First-principles data

Q: What does r2SCAN ΔSCF on r2SCAN+rVV10 geometries give for a Cl atom (bonded to Si; accepting an H bond from O) of intact adsorbed SiH2Cl2 on amorphous Al2O3 surface at a coverage of 7.2 OH per nm² (coverage 0.90 per nm²) (remark: not checked against measurements; one small patch, and a learned potential made the glass; the surface is metastable, as it has a lower form; a bond of the surface opens)?
A: The Cl 2p3/2 core-level shift (CLS) from the line of Cl bound to Si in gas-phase SiH2Cl2 is -1.60 eV, the Cl 2p3/2 BE shift, initial-state part (reference: Cl bonded to Si in gas-phase SiH2Cl2) is -0.63 eV and the screening contribution to the Cl 2p3/2 binding energy shift with respect to Cl bound to Si in gaseous SiH2Cl2 is -0.97 eV.

Task: estimate the HSE06 ΔSCF on r2SCAN+rVV10 geometries result for a Cl atom (bonded to Ta, and to Hf of the surface; Cl-Ta 2.48 Å, Cl-surface Hf 2.62 Å) of intact adsorbed TaCl5 on hydroxyl-covered monoclinic HfO2(-111) with OH densities of 2.3 nm⁻² (terminal) and 2.3 nm⁻² (bridging) (coverage 0.76 per nm²) (remark: not checked against measurements; a bond of the surface opens).
Answer: Cl 2p3/2 core-level binding energy shift ΔE_B referenced to Cl in the 2.27 Å Cl–Ta bond of the free TaCl5 molecule -2.00 eV